r2SCAN+rVV10 gives a freestanding (001)-oriented monoclinic ZrO$_2$ (P21/c) thin film with a thickness of 6 cation layers (2×1 cell, bare, doped with 2 Y for Zr and 1 O vacancy per 54 Å² cell, dopants in the second cation layer) (remark: not checked against measurements; includes a lasting rearrangement of the host) an average change in bond vectors upon doping, cation layer 1 counted from the surface near the dopants of 0.74 angstrom, an average change in bond vectors upon doping, cation layer 2 counted from the surface near the dopants of 0.43 angstrom, an average change in bond vectors upon doping, cation layer 3 counted from the surface near the dopants of 0.06 angstrom, an average change in bond vectors upon doping, cation layer 4 counted from the surface near the dopants of 0.03 angstrom, an average change in bond vectors upon doping, cation layer 5 counted from the surface near the dopants of 0.01 angstrom and an average change in bond vectors upon doping, cation layer 6 counted from the surface near the dopants of 0.01 angstrom.

RPBE on r2SCAN geometries predicts that one impact of a neutral 35 eV Ar atom on reconstructed a-Al$_2$O$_3$ surface with F (incident along the normal, aimed at a point 0.1 Å from the highest atom, which is F, on a line that passes 0.07 Å from F 1.3 Å above the top and 0.98 Å from Al at the top, slab at 0 K, at the moment of the greatest force on the projectile) (remark: not checked against measurements; one trajectory, not a mean; a learned potential made the glass) has a PE vs. resting slab + distant projectile of 14.10 eV.

r2SCAN on HSE06 geometries gives the (Si$_{\mathrm{La}}$–H$_{\mathrm{i}}$) defect complex in hexagonal La$_2$O$_3$ (charge +1, spin 1/2, about C1 symmetry, nucleus: La with 7 O at 2.40 to 2.85 Å, 3.84 Å from the atom with the most spin) (remark: hardly checked against measurements for such a metal; this charge is never the stable one; probably depends on the cell's size; the orbital term is left out, and may be large; the isotropic part lacks core polarization) a ¹³⁹La isotropic hyperfine coupling constant of 43.7 MHz and a b(¹³⁹La) (A∥ = a$_{iso}$ + 2b) of 10.4 MHz.

HSE predicts that Ca on Al's site next to Zn on Al's site in wurtzite AlN in P63mc (in its lowest form at each charge) (remark: the spin is unsure; not checked against measurements) has a change in defect formation energy at -1.5% volumetric strain under hydrostatic deformation, charge state +1, Fermi level at the VBM of 317 meV, a change in defect formation energy at +1.5% volumetric strain under hydrostatic deformation, charge state +1, Fermi level at the VBM of -313 meV, a change in defect formation energy at -2% biaxial strain in the (001) plane for charge state +1, with the Fermi level at the VBM of 548 meV, a change in defect formation energy at +2% biaxial strain in the (001) plane for charge state +1, with the Fermi level at the VBM of -623 meV, an E$_{form}$(ε = -1%) − E$_{form}$(ε = 0), uniaxial σ ∥ [100], q = +1, E$_F$ = E$_V$, lowest-energy orientation of 92 meV and an E$_{form}$(ε = +1%) − E$_{form}$(ε = 0), uniaxial σ ∥ [100], q = +1, E$_F$ = E$_V$, lowest-energy orientation of -110 meV.

HSE gives K on Sn's site in Zn2SnO4 in P4122 (remark: this charge state isn't settled) a K–O nearest-neighbour bond length for charge +3 of 2.41 angstrom, a K off-site displacement, q = +3 of 2.05 angstrom, a K–O nearest-neighbour bond length for charge +2 of 2.49 angstrom, a K off-site displacement, q = +2 of 1.83 angstrom, a K–O nearest-neighbour bond length for charge +1 of 2.45 angstrom and a K off-site displacement, q = +1 of 1.71 angstrom.

RPBE//rev-vdW-DF2 predicts that the surface step NH$_3$* + F* → NH$_2$* + HF* on the Al/Ru-terminated (110) face of RuAl has a barrier height from the separately adsorbed reactants of 1.24 eV.

r2SCAN+rVV10 on rev-vdW-DF2 geometries gives an ordered monolayer of the thiol C7H8S (R-SH → RS* + ½ H2, R = benzyl) on pristine Rh(111) (4.02 molecules per nm², 2 per cell) (remark: not checked against measurements) a ΔE$_{rxn}$ per molecule (vs uncoated surface + gas, negative if favourable) of -2.60 eV and a work function Φ of the uncoated substrate of 5.25 eV.

PBEsol on r2SCAN geometries predicts that vacancy-mediated Ge diffusion on the Ti sublattice in Ti$_2$CN in I4$_1$/amd (an ordered alloy) (remark: not checked against measurements) has a solute–vacancy binding energy (positive = attractive) of 0.25 eV.

B3LYP-D4/C-PCM with no outer waters predicts that the uncharged aqueous species [Hg(C$_2$H$_4$NO$_2$)$_2$(H$_2$O)$_2$] (distorted octahedral, singlet, ligand bound by 2 amine N and 2 carboxyl O; ligand, in any protonation state: glycinate) has a d(Hg–N_amine) of 2.173 angstrom, a bond length r(Hg–O) to the ligand's carboxyl group of 2.565 angstrom and a d(Hg–OH2) of 2.795 angstrom.

r²SCAN gives an O atom (neighbours Ga at 1.83 Å (which has 4 O), In at 2.18 Å (6 O), In at 2.21 Å (6 O); 3.71 Å from the defect) at an O vacancy with one H 2.3 Å away (charge -1; as H on metal; the missing O was bonded to 1 In and 2 Ga; the metals nearest to the vacant site are Ga at 1.5 Å, Zn at 1.6 Å, Zn at 2.3 Å, Ga at 2.5 Å and Ga at 3.0 Å) in InGaZnO$_4$ in the amorphous phase (remark: such values missed their lab check; a learned potential made the glass; metals trap two of the electrons, and in HSE06 such forms are almost never as stable as charge +1) a ¹⁷O quadrupolar coupling constant C_Q of 4.79 MHz and an EFG asymmetry parameter η of 0.39.

DD-PBE0 on HSE06 geometries predicts that the (Al$_{\mathrm{Zr}}$–Al$_{\mathrm{Zr}}$) defect complex in baddeleyite (ZrO$_2$) (charge -1, spin 1/2, about C1 symmetry, nucleus: Zr with 7 O at 2.09 to 2.25 Å, 3.42 Å from the atom with the most spin) (remark: this charge is never the stable one; the isotropic part is numerically unsure by about 3 MHz; the isotropic part lacks core polarization) has a ⁹¹Zr Fermi contact term A$_{iso}$ of 2.61 MHz.

r²SCAN predicts that Mg diffusion along the Σ3(111)[1$\bar{1}$0] symmetric tilt GB in fcc Cu (remark: this method missed its lab check) has a relative energy of substitutional Mg, referenced to the most stable Mg state there of 0.00 eV and a substitutional magnesium–copper vacancy pair energy relative to the most stable magnesium state there of 1.00 eV.

PBEsol on r2SCAN geometries gives an added Zr atom in a-SiCN:H (H content 39 at.%) (charge 0, mean over cells) (remark: not checked against measurements; the glass is a bond-switching model; a lower path may be missing) a migration barrier over 10 Å from the lowest-energy site of 5.12 eV.

G0W0@ωB97X-D3(BJ)//ωB97X-D3(BJ) predicts that gaseous AlCl2(NMe3) (name: dichloro(trimethylamine)aluminium) (remark: not checked against measurements) has a binding energy of occupied level 7 counted down from the HOMO, degenerate levels counted once of 12.3 eV, a binding energy of occupied level 8 counted down from the HOMO, degenerate levels counted once of 13.8 eV, a binding energy of occupied level 9 counted down from the HOMO, degenerate levels counted once of 14.2 eV, a binding energy of occupied level 10 counted down from the HOMO, degenerate levels counted once of 14.3 eV, a binding energy of occupied level 11 counted down from the HOMO, degenerate levels counted once of 14.5 eV and a binding energy of occupied level 12 counted down from the HOMO, degenerate levels counted once of 15.4 eV.

rev-vdW-DF2//r2SCAN+rVV10 gives the reaction HBr(g) → HBr(surface, split or whole) on HBr-covered rutile SnO$_2$(110) (2.3 HBr/nm², initially bare) (1.29 nm² cell) (remark: not checked against measurements; sensitive to the slab's thickness) a coverage-averaged reaction energy, 0 → this coverage of -2.24 eV and an interval-averaged reaction energy (coverage from 1.6/nm² to the current coverage) of -2.16 eV.

r2SCAN+rVV10 gives the band of the rock of CH2 bonded to two C (the highest in wavenumber of 5 such; one mode per cell) at the reacting site after the step O-H* + Ir(EtCp)(cod) → O-Ir(cod)* + EtCpH (cod = 1,5-cyclooctadiene) on α-cristobalite SiO$_2$(101) surface with 4.9 single silanol groups per nm² (1.6 nm² cell) (remark: not checked against measurements; the product may have lower forms) an absolute IR intensity A per cell (E-field perpendicular to the surface) of 0.1 km/mol.

r2SCAN+rVV10 predicts that trisilylamine adsorbed on clean Al(111) (coverage 0.91 per nm², intact) has a distortion energy of the surface on adsorption of -0.01 eV, an adsorbate contribution to the deformation energy of 0.04 eV, an adsorbate-surface interaction energy E$_{int}$ at the adsorbed geometry of -0.52 eV and a nonlocal dispersion contribution to the adsorption energy of -0.33 eV.

ωB97M-V/C-PCM//B3LYP-D4 gives the Si-Si bond rupture of Si(OH)$_2$-Si under attack by water (with help from H$_3$PO$_4$) in aqueous solution, on an edge of a ten-atom cage of silicon with H caps, as on a (100) face (cluster model) (3 further explicit waters, etchant at 1 mol/L, associative path) (remark: this method missed its lab check; the change with temperature is unreliable) a log10 of the reaction rate per bond in 1/s from the Eyring equation at 80 °C with 1 M etchant of -2.7 and a log10 of the reaction rate per bond in 1/s from the Eyring equation at 160 °C with 1 M etchant of -2.0.

harmonic transition-state theory on optB88-vdW//rev-vdW-DF2 predicts that the reaction Hf(Cp)* + H* → Hf* + CpH* on Hf/N-terminated HfN(100) (remark: the same calculation in rev-vdW-DF2 missed its lab check on barriers; only an estimate, as no saddle converged) has a common logarithm of the rate constant of the back reaction in s⁻¹ per site, at 300 °C and unit coverages of 9.2.

r2SCAN+rVV10 gives zinc-blende ZnS(110) with one H$_2$S per top-layer Zn, one in three split into SH and H, with adsorbed HBr (coverage 0.82 per nm², intact) (remark: at best metastable, as a reacted form is lower in r2SCAN+rVV10) a distortion energy of the surface on adsorption of 0.08 eV, an adsorbate contribution to the deformation energy of 0.09 eV, an adsorbate-surface interaction energy E$_{int}$ at the adsorbed geometry of -0.58 eV, a nonlocal dispersion contribution to the adsorption energy of -0.14 eV, a ΔZPVE upon adsorption of 0.02 eV and a highest harmonic wavenumber of the adsorbate of 1667 cm-1.

PBEsol on r2SCAN+rVV10 geometries gives (001)-oriented polar orthorhombic HfO$_2$ (space group Pca2_1) between short-circuited (110)-oriented tungsten electrodes (8 cation planes thick, bcc W strained to fit the film, abrupt single-domain model, polarization counted from cubic fluorite, with 1/2 O added and 1/2 H added for each outermost cation at its top interface, polarized toward the top interface) (remark: not checked against measurements) an out-of-plane internal field E$_{int}$ in the film (positive if parallel to the polarization) of 1.4 MV/cm.

RPBE//r2SCAN+rVV10 predicts that the etch step *ReF4 + *F → ReF5(g) (the Re is an adatom, and takes F from the terrace) on Re(0001) with 8.6 F per nm² on its terrace (1.05 nm² cell) (remark: not checked against measurements; the open-shell product is less sure; the reference surface relaxed to a lower form; the surface rearranged as it relaxed) has a reaction energy with the separated products as the final state of 1.13 eV and an energy to desorb the gaseous product of 1.04 eV.

RPBE on rescaled r2SCAN geometries predicts that a free-standing 1.1 nm thick (100) film of Al$_2$Cu in I4/mcm (11 atomic layers, both faces Al-terminated and cut 1.09 Å above the next Al layer, with 3.5 N atoms/nm² adsorbed in an ordered layer on the top face) (remark: this method missed its lab check on elements' work functions; partly reconstructed from the ideal cut) has a (Φ$_{top}$ + Φ$_{bottom}$)/2 of 4.02 eV.

r2SCAN+rVV10 gives the reaction Bi (adatom) + P (top layer) → Bi (top layer) + P (adatom) (an adatom's exchange into the top layer) on clean InP (110) (1.47 nm² cell) a ZPVE correction to the activation barrier of -0.03 eV.